compound & space group & case & functional & average outward displacement of the defect's nearest neighbors [Å] & largest atomic shift in the host crystal [Å] \\
\hline
PdCuZnAl & P4mm & neutral Cu vacancy, 32-atom cell & r2SCAN meta-GGA & -0.068 & 0.097 \\
Pt$_2$Cu$_3$Zn$_3$ & Pmmm & neutral Zn vacancy (site 1 of 3), 32-atom cell & r2SCAN meta-GGA & -0.037 & 0.061 \\